Simulation summary

Crystal; Space group; Case; Functional; Remark; Result
an O vacancy with added 2 F near the interface of amorphous Al2O3 on amorphous SiO2; -; 1.2 Å into the amorphous Al2O3 from interface 1; DFT (r2SCAN); "one site in one model; a nearby site is lower; a lower state of another sort isn't counted; includes a wider rearrangement of the stack; a lower structure may be missing; not checked against measurements"; "binding energy (positive if bound) relative to 2 free F atoms (Fermi level at the VBM of amorphous Al2O3) 8.08 eV; binding energy (positive if bound) relative to 2 free F atoms (Fermi level at mid-gap of amorphous Al2O3) 12.45 eV"
reaction CH3O* → HCHO* + H* on Si-terminated ZrSi2(021) (axes c < a < b); -; -; harmonic transition-state theory on RPBE//rev-vdW-DF2; -; "log10 of the forward rate constant in s⁻¹ (200 °C) -5.4; log10 of the forward rate constant in s⁻¹ (300 °C) -2.3; log10 of the forward rate constant in s⁻¹ (400 °C) -0.2; log10 of the backward rate constant in s⁻¹ (300 °C, per site at unit coverages) 1.3"
the reaction cyclo[CCH2CH2CH(O)CHCH2CH2CH]* + O* → cyclo[CCH(O)CH2CH2CCHCH2CH2]* + OH* on Rh(111); -; -; r²SCAN+rVV10//rev-vdW-DF2; "not checked against measurements; the slab's lower magnetic state isn't used"; reaction energy (each species adsorbed separately) -0.17 eV
reaction HF* → F* + H* on Al-terminated θ-CuAl2(001) precovered with 10.9 F per nm²; -; 1.46 nm² cell; RPBE//rev-vdW-DF2; "the layer has a lower arrangement that the search missed; the barrier may be too high, as the path starts above the reactants' lowest state; the surface itself rearranges; counts from the reactant's rearranged layer; the top may be too high, as its layer is in a higher form than the reactant's; the search may have missed a lower arrangement of the layer; may include a further rebuilding of the surface; any barrier to entering the layer is left out; the saddle is mainly another motion than the bond's breaking"; energy of the transition state relative to the gas-phase reactant 0.34 eV
gas-phase reaction Al(CH3CH(CH2)CH3)2(iPr-amd) → Al(CH3CH(CH2)CH3)(iPr-amd) + CH3CH(CH2)CH3; -; iPr-amd: N,N'-diisopropylacetamidinate; a collision-limit estimate on ωB97M-V//PBE0-D3(BJ) with Lindemann falloff; not checked against measurements; log10 of an upper bound on the rate constant in s⁻¹ (300 °C, in 100 Pa of N2) -11.5
amorphous Si3N4 with 4.3 NH2 and 4.3 NH per nm², carrying the product of N-H* + Ru(C6H6)(chd) → N-Ru(C6H6)(chd·H)*; -; reaction Ru(C6H6)(chd·H)* + H2 → RuH(C6H6)(chd·H)* + H* (with that H on an atom that held the fragment), 1.16 nm² cell, gas at 10 Pa; transition-state theory on rev-vdW-DF2//r²SCAN+rVV10; "not checked against measurements; a lower path may exist; its edge-sharing tetrahedra may be unusually reactive; one patch of a glass that a learned potential made; the precursor's own reaction is doubtful; the slab has a lower form; with estimated vibrations"; log10 of the rate constant of the reaction from the adsorbed state in s⁻¹ (250 °C) 7.4
sodium–bromine neutral-atom pair in isolation; -; lowest electronic state found, relative to the separate atoms; scalar-relativistic r²SCAN; not checked against measurements; "interaction energy (0.5 Å apart) 794.4 eV; interaction energy (0.6 Å apart) 465.9 eV; interaction energy (0.7 Å apart) 273.4 eV; interaction energy (0.8 Å apart) 162.9 eV; interaction energy (0.9 Å apart) 100.8 eV; interaction energy (1 Å apart) 65.15 eV"
methylated amorphous SiO2 (a model of SiOCH), with 2.8 Si-CH3 and 1.4 OH per nm²; -; reaction O-H* + SiH3(NSi2H6) → O-SiH2(NSi2H6)* + H2, 1.45 nm² cell; HSE06-D3(BJ)//r²SCAN+rVV10; "r2SCAN+rVV10 missed its lab check on barriers; one patch of a glass that a learned potential made; the slab may have a lower form"; "activation barrier (from the adsorbed state) 1.48 eV; transition-state energy (relative to the separated reactants) 0.75 eV"
the gas-phase protolysis MoCl4 + CH3OH → Mo(CH3O)Cl3 + HCl; -; -; transition-state theory with Eckart tunneling on ωB97M-V//ωB97X-D3(BJ); this method missed its lab check on rates; "log10 of the reaction probability per collision (100 °C, high-pressure limit) -4.1; log10 of the reaction probability per collision (200 °C, high-pressure limit) -4.1; log10 of the reaction probability per collision (300 °C, high-pressure limit) -4.1; log10 of the reaction probability per collision (400 °C, high-pressure limit) -4.1"
amorphous MoO₃ (a proxy for native Mo oxide) versus amorphous SiO₂ at OH coverages of 4.1 and 4.1 nm⁻² respectively; -; "initial uptake of MoCl5 after the inhibitor 3-hexyne (100 Pa; a layer with a one-molecule gap in each cell wherever it stays), precursor at 10 Pa"; transition-state theory on HSE06-D3(BJ)//r²SCAN+rVV10 (no better than guessing on published processes); "r2SCAN+rVV10 missed its lab check on sticking probabilities; first steps on ideal surfaces, not a film's selectivity; one patch of a glass that a learned potential made; the limits are for a further step that takes 1 s or no time; the slab has a lower form; this approach missed its lab check on selectivity; uptake on SiO2 may be too low; uptake on oxidised Mo is rough"; "lower limit of log10 of the uptake rate on oxidised Mo over that on SiO2 (250 °C) -4.1; lower limit of log10 of the uptake rate on oxidised Mo over that on SiO2 (550 °C) -2.7; upper limit of log10 of the uptake rate on oxidised Mo over that on SiO2 (250 °C) -1.7; upper limit of log10 of the uptake rate on oxidised Mo over that on SiO2 (550 °C) -1.2"
a single Cu adatom on bare tetragonal W2N(001), of the β-Mo2N type; -; -; transition-state theory on rev-vdW-DF2; "the same calculation in r2SCAN+rVV10 missed its lab check on barriers; the surface is metastable, as it has a lower form"; "rate per path of hopping in the second easiest direction (25 °C) 1.5e-05 s⁻¹; rate per path of hopping in the second easiest direction (100 °C) 0.056 s⁻¹; rate per path of hopping in the second easiest direction (250 °C) 670 s⁻¹; rate per path of hopping in the second easiest direction (400 °C) 120000 s⁻¹"
reaction CuF(OH)⁺(g) → CuF⁺(g) + OH(g); -; -; ωB97M-V//ωB97X-D3(BJ); "not checked against measurements; a ground state's spin is unsure"; dissociation energy at 0 K 2.02 eV
monoclinic hafnium(IV) oxide; -; nickel-on-hafnium substitution, net spin 1 μB at charge +1 and 2 μB at charge 0; DFT (r2SCAN); "the same atoms are lower as another defect; the spin is unsure; a lower electronic state was found; the host also self-traps holes; such energies were too low in their lab check"; vertical photoionization energy (hole release from charge +1) 1.42 eV
Co-doped Σ5 (210)[001] symmetric tilt grain boundary of bcc Nb; -; substituting for Nb on the boundary plane, one solute atom per 0.98 nm²; DFT (r2SCAN); "this method missed its lab check; the two sides sheared, so it depends on the coverage"; segregation energy from a substitutional site in bulk Nb (negative if bound) -0.40 eV
gaseous Mo(OHCH2O)(OH)I2; -; -; ωB97X-D3(BJ); -; dipole moment 4.19 D
P-substituted Si₃Ge (P-4m2 host, 6.25% P occupancy of the Ge sites, 7.5×10²⁰ dopants per cm³); -; ordered alloy, periodic array of neutral dopants, at the undoped r2SCAN lattice; DFT (r2SCAN); the same calculation in HSE06 missed its lab check; change from spin-orbit coupling in the optical effective mass (undoped host with as many electrons in rigid bands) 0.0 %
reaction Mo((CH3)3CN)2Cl2* + Si* → Mo((CH3)3CN)2Cl* + SiCl* on Mo(110); -; -; r²SCAN+rVV10//rev-vdW-DF2; the same calculation in rev-vdW-DF2 missed its lab check; activation barrier from the separately adsorbed reactants 1.11 eV
V_O + F near the interface of a-SiO₂ on a-InGaZnO₄ (model 2); -; 1.8 Å into the amorphous SiO2 from interface 2; HISS; "one site in one model; not checked against measurements"; "passivation reaction energy (negative if exothermic) exchanging atoms with F2 molecules (Fermi level at mid-gap of amorphous InGaZnO4) -4.16 eV; passivation reaction energy (negative if exothermic) from HF, releasing 1/2 H2 (Fermi level at mid-gap of amorphous InGaZnO4) -1.12 eV"
Sc in place of one Ir atom 2.2 Å below the Ir(111) surface; -; -; BEEF-vdW on rescaled rev-vdW-DF2 geometries; the same calculation in rev-vdW-DF2 missed its lab check on pure metals; "substitution energy (Sc taken from solid Sc, Ir returned to solid Ir) -2.71 eV; segregation energy (from the like site 4.4 Å deep, negative if this site is favored) -0.64 eV"
3-hexyne adsorbed on Ru(0001), with a quarter layer of O in hcp hollows (2×2); -; coverage 0.99 per nm², intact; vdW-DF2; not checked against measurements; adsorption energy (negative if bound) -1.55 eV
gaseous AlH2(NMe3); -; name: dihydrido(trimethylamine)aluminium; binary-encounter-Bethe (BEB) theory on Hartree-Fock orbitals with an ωB97M-V threshold; not checked against measurements; "peak total electron-impact ionization cross section 14.6 Å²; electron energy at the peak of the ionization cross section 66 eV"
gas-phase reaction SnCl(OiPr)3 → SnCl(OiPr)2 + OiPr; -; -; a collision-limit estimate on ωB97M-V//PBE0-D3(BJ); not checked against measurements; "log10 of an upper bound on the high-pressure rate constant in s⁻¹ (200 °C) -14.3; log10 of an upper bound on the high-pressure rate constant in s⁻¹ (300 °C) -8.1; log10 of an upper bound on the high-pressure rate constant in s⁻¹ (400 °C) -3.8"
hydrogen-containing amorphous carbon (36 at.% H, cell formula C₉₆H₅₄); -; one triplet O2 molecule; r²SCAN on r²SCAN+rVV10 geometries; "not checked against measurements; the glass is a bond-switching model; the search can miss sites where the gas takes an electron or reacts; in some cells another electronic state may be lower"; solution energy at the lowest site (from the free gas, negative if bound, median over 5 cells) -0.09 eV
amorphous InGaZnO₄ generated with a cooling rate of 3 K/ps; -; "Ga atom (neighbours O at 1.83, 1.91, 1.91, 1.99 and 2.13 Å; H at 2.13 Å; nearest metal Ga at 2.89 Å; 2.13 Å from the defect) at interstitial H (charge 0; as H on metal; nearest metals In at 2.0 Å, Ga at 2.1 Å, Ga at 2.7 Å, Ga at 2.7 Å and In at 2.8 Å)"; HSE06 on r²SCAN geometries; "a learned potential made the glass; the structure isn't a minimum in HSE06; this method's Ga and In couplings were 30 to 70% too small in two measured radicals; the isotropic part lacks core polarization; this form is never the stable one in HSE06"; "isotropic ⁶⁹Ga hyperfine coupling -73.2 MHz; principal ⁶⁹Ga hyperfine value (smallest in size) -67.7 MHz; principal ⁶⁹Ga hyperfine value (middle in size) -75.7 MHz; principal ⁶⁹Ga hyperfine value (largest in size) -76.2 MHz"
alpha-aluminum(III) oxide; -; gallium-on-aluminum substitution, neutral, 1e20 defects/cm³; HSE06 (partly with r²SCAN force constants) + T-matrix and Boltzmann transport; the same calculation in r2SCAN missed its lab check; "mean phonon-defect scattering rate (2 THz) 0.24 ns⁻¹; mean phonon-defect scattering rate (3 THz) 1.7 ns⁻¹; mean phonon-defect scattering rate (4 THz) 9.8 ns⁻¹; mean phonon-defect scattering rate (6 THz) 180 ns⁻¹; mean phonon-defect scattering rate (8 THz) 83 ns⁻¹; mean phonon-defect scattering rate (12 THz) 49 ns⁻¹"
aqueous cleavage of the Si-N bond of SiCl(OH)2-NHSiH3 (a cluster model of nitride with leftover Cl) by OH⁻; -; 3 further explicit waters, etchant at 1 mol/L, associative path; ωB97M-V/C-PCM//B3LYP-D4; this method missed its lab check; "Gibbs energy of the reactant complex relative to the separated reactants (25 °C) -26.7 kJ/mol; Gibbs energy of the first transition state relative to the separated reactants (Si-O forms and H transfer, 25 °C) 32.0 kJ/mol; Gibbs energy of the intermediate relative to the separated reactants (adduct, 25 °C) -35.4 kJ/mol; Gibbs energy of the second transition state relative to the separated reactants (Si-N breaks and 2 H transfers, 25 °C) 42.1 kJ/mol; Gibbs energy of the product complex relative to the separated reactants (25 °C) -57.0 kJ/mol"
decomposition of surface-bound BH₂Cl to surface-bound BH₂ and chlorine adatom on Cu(111); -; -; harmonic transition-state theory on r²SCAN+rVV10//rev-vdW-DF2; the same calculation in rev-vdW-DF2 missed its lab check on barriers; "log10 of the forward rate constant in s⁻¹ (200 °C) 10.2; log10 of the forward rate constant in s⁻¹ (300 °C) 10.7; log10 of the forward rate constant in s⁻¹ (400 °C) 11.0; log10 of the backward rate constant in s⁻¹ (300 °C, per site at unit coverages) 9.7; log10 of the reaction probability per collision from the gas (300 °C) 0.0"
HfZrO4; Pc; Ga on Hf's site, polar orthorhombic phase, Hf and Zr in alternate (001) planes, charge -2, spin 1/2, about C1 symmetry, nucleus: Zr with 7 O at 2.01 to 2.29 Å, 3.46 Å from the atom with the most spin; DD-PBE0 on HSE06 geometries; "this charge is never the stable one; the isotropic part lacks core polarization"; axial ⁹¹Zr hyperfine coupling b (A∥ = a + 2b) -0.63 MHz
Si on C's site near the interface of SiO2 on the polar faces of 4H-SiC; -; 3.0 Å into the 4H-SiC from interface 2, the C face, (000-1), of 4H-SiC against SiO2, at a site bonded to 4 Si, Fermi level at the VBM of 4H-SiC, against Si and graphite; DFT (r2SCAN); "one site in one model; not checked against measurements"; "formation energy (charge +1) 3.21 eV; formation energy (charge 0) 3.33 eV; formation energy (charge -1) 6.22 eV; formation energy (charge -2) 8.84 eV"
wurtzite ZnO alloyed with Mg at 25% of the cation sites; -; stress-free, one quasi-random Zn36Mg12O48 cell, single domain; r²SCAN+rVV10; not checked against measurements; "elastic constant C11 208 GPa; elastic constant C12 126 GPa; elastic constant C13 112 GPa; elastic constant C33 204 GPa; elastic constant C44 41 GPa"
diamond cubic elemental silicon; Fd3̄m, No. 227; zinc interstitial, charge +1, spin 1/2, about Td symmetry, nucleus: Si with 4 Si at 2.35 to 2.36 Å, 9.73 Å from the atom with the most spin, mean of 12 alike; DD-PBE0 on HSE06 geometries; probably depends on the cell's size; net spin on the atom (in its Voronoi cell) 0.004 electrons
vanadium(III) nitride; P6̄m2, No. 187; Co impurity, rich limits set by the pure elements or spontaneous vacancies, ignoring other compounds; DFT (r2SCAN); this method missed its lab check; "equilibrium activation energy of diffusion by V vacancies, from its most stable site (V-rich) 6.58 eV; equilibrium activation energy of diffusion by V vacancies, from its most stable site (N-rich) 3.87 eV"